According to DFT (r2SCAN), Ca2Cu2Si (C2/c) has a C$_{11}$ of 105 GPa, a C$_{12}$ of 34.6 GPa, a C$_{13}$ of 52.6 GPa, a C$_{22}$ of 99.9 GPa, a C$_{23}$ of 39.5 GPa and a C$_{33}$ of 101 GPa.
At the DFT (r2SCAN) level, La3Mg3In8 (Immm) shows a real part ε$_{1}$ of the complex permittivity for 633 nm light of -2.4 and an ε$_{2}$ at 633 nm of 28.
At the DFT (r2SCAN) level, monoclinic rubidium neptunium vanadium oxide RbNpVO$_{6}$ (C2) shows a Np magnetic moment of 0.80 μ_B.
At the DFT (r2SCAN) level, hexagonal intermetallic YRh$_{4}$Ga$_{6}$ (P-6m2) shows a DOS at E$_{F}$ of 0.36 per eV per atom.